HSEsol predicts that the point defect Ge_Si (site 1 of 2) in tetragonal MoSi7C8 [I-4m2, #119] (1 in every 14 substituted) has a D(E) averaged from about 0.4 eV below to about 0.4 eV above E_F of 0.019 states/eV per atom, a total magnetization of the cell of 4 μ_B and a max. atomic spin moment m_s of 1.143 μ_B.

optB88-vdW gives AlB2-type yttrium diboride [P6/mmm, #191] a D(E) averaged from about 0.4 eV below to about 0.4 eV above E_F of 0.338 states/eV per atom.

rev-vdW-DF2 predicts that orthorhombic VNbMo2Se8 [Pmm2, #25] has a D(E) averaged from about 0.4 eV below to about 0.4 eV above E_F of 0.594 states/eV per atom and a max. atomic spin moment m_s of 0.000 μ_B.

HSE gives the neutral point defect v_Te in rhombohedral ordered InTe0.5Se0.5 [R-3m, #166] (28-atom supercell) a D(E) averaged from about 0.4 eV below to about 0.4 eV above E_F of 0.266 states/eV per atom.

r²SCAN+SOC gives a neutral Pt vacancy in Nb6VPt [I4/mmm] (32-atom cell) a D(E) averaged from about 0.4 eV below to about 0.4 eV above E_F of 1.001 states/eV per atom.

GGA-PBEsol predicts that the point defect B_C (next to 3 Hf, 2 Nb and 1 Ta) in triclinic NbTa2Hf3C6 [P-1, #2] (1 in every 12 substituted) has a D(E) averaged from about 0.4 eV below to about 0.4 eV above E_F of 0.274 states/eV per atom.

r²SCAN+rVV10 predicts that As substituting for S in V2CS2 [R-3m] (1 in 14) has a D(E) averaged from about 0.4 eV below to about 0.4 eV above E_F of 0.353 states/eV per atom.

r²SCAN gives rhombohedral Zn2AgMg4Sr [R-3m, #166] a D(E) averaged from about 0.4 eV below to about 0.4 eV above E_F of 0.397 states/eV per atom.

r²SCAN predicts that CrPt6Au [P4/mmm] has a D(E) averaged from about 0.4 eV below to about 0.4 eV above E_F of 1.049 states/eV per atom, a spin polarization near E_F of 26.38 % and a max. atomic spin moment m_s of 2.935 μ_B.

BEEF-vdW predicts that the point defect Cu_Zn in tetragonal ZnMoNb2 [P4/mmm, #123] (10% Cu-doped) has a D(E) averaged from about 0.4 eV below to about 0.4 eV above E_F of 0.608 states/eV per atom.

GGA-PBEsol predicts that the neutral point defect v_Ta in tetragonal GaPd9Ta2 [P4/mmm, #123] (24-atom supercell) has a D(E) averaged from about 0.4 eV below to about 0.4 eV above E_F of 0.534 states/eV per atom.

r²SCAN predicts that Nb2Ge [I4/mcm] has a D(E) averaged from about 0.4 eV below to about 0.4 eV above E_F of 0.673 states/eV per atom.

optB86b-vdW predicts that the point defect As_Pt in L12 Pt3Ti (1 in every 24 substituted) has a D(E) averaged from about 0.4 eV below to about 0.4 eV above E_F of 0.899 states/eV per atom.

LDA gives monoclinic V2KBr2Cl4 [C2, #5] a D(E) averaged from about 0.4 eV below to about 0.4 eV above E_F of 0.690 states/eV per atom, a spin polarization near E_F of 100 % and a max. atomic spin moment m_s of 2.334 μ_B.

GGA-PBEsol gives the neutral point defect Ni_Sb in tetragonal Ni9SiSb2 [P4/mmm, #123] (48-atom supercell) a D(E) averaged from about 0.4 eV below to about 0.4 eV above E_F of 0.833 states/eV per atom, a spin polarization near E_F of -2.57 %, a total magnetization of the cell of 0.317 μ_B and a max. atomic spin moment m_s of 0.222 μ_B.

HSE predicts that the neutral point defect Va_Si (next to 8 Nb and 2 V) in monoclinic VNb4Si3 [C2/c, #15] (32-atom supercell) has a D(E) averaged from about 0.4 eV below to about 0.4 eV above E_F of 0.450 states/eV per atom.

r²SCAN predicts that Si substituting for C (site 2 of 2) in Zr5C4N [C2/m] (1 in 12) has a D(E) averaged from about 0.4 eV below to about 0.4 eV above E_F of 0.183 states/eV per atom.

HSE predicts that orthorhombic Ni3CoY2As4 [C222, #21] has a D(E) averaged from about 0.4 eV below to about 0.4 eV above E_F of 0.251 states/eV per atom, a spin polarization near E_F of 10.51 % and a max. atomic spin moment m_s of 1.779 μ_B.

HSE predicts that S substituting for N (next to 3 Hf, 1 Sc and 2 Zr) in ScHf2ZrN4 [P2/m] (1 in 16) has a D(E) averaged from about 0.4 eV below to about 0.4 eV above E_F of 0.238 states/eV per atom.

HISS+SOC gives Cd substituting for Al in CaMgAl4 [F-43m] (3.12% Cd) a D(E) averaged from about 0.4 eV below to about 0.4 eV above E_F of 0.405 states/eV per atom.

HSE predicts that the neutral point defect v_Ga in hexagonal Ga2Rh3La [P6/mmm, #191] (36-atom supercell) has a D(E) averaged from about 0.4 eV below to about 0.4 eV above E_F of 0.397 states/eV per atom.

GGA-PBEsol predicts that the point defect Pb_Sn in cubic Sn4Ru4Sr3 [I-43m, #217] (12.5% Pb-doped) has a D(E) averaged from about 0.4 eV below to about 0.4 eV above E_F of 0.698 states/eV per atom.

r²SCAN gives the point defect Zn_Pt in rhombohedral PtTe [R-3m, #166] (1 in every 14 substituted) a D(E) averaged from about 0.4 eV below to about 0.4 eV above E_F of 0.436 states/eV per atom.

GGA-PBEsol predicts that Sr2LaFe3O9 [P-3m1] has a D(E) averaged from about 0.4 eV below to about 0.4 eV above E_F of 0.329 states/eV per atom, a spin polarization near E_F of -49.70 % and a max. atomic spin moment m_s of 2.615 μ_B. Experimentally, Sr2LaFe3O9 (phase not stated) has an ordered moment of 2.8 μB (for Fe, Fe5+ site, charge-ordered state, approximate, neutron diffraction).